DFT results

An O atom (bonded to 2 In and 1 Zn; 3.95 Å from the defect) at interstitial H (charge -1; as a hydroxyl; nearest metals Ga at 2.4 Å, Zn at 2.7 Å, In at 2.7 Å, In at 2.9 Å and Ga at 2.9 Å) in reduced-density amorphous InGaZnO₄ (ρ = 4.75 g cm⁻³) was studied in LAK on r²SCAN geometries (remark: such values missed their lab check; a learned potential made the glass; it may ionize in a larger cell; metals trap two of the electrons, and in HSE06 such forms are almost never as stable as charge +1), where its ¹⁷O C_Q equals 4.06 MHz.
gas-phase negative ion formation via e⁻ + Nb(SiH₃)Cl₄ → Nb(SiH₃)Cl₃⁻ + Cl was studied in PBE0-D3(BJ)//ωB97X-D3(BJ) (remark: not checked against measurements), where its thermochemical onset at 0 K equals 0.76 eV.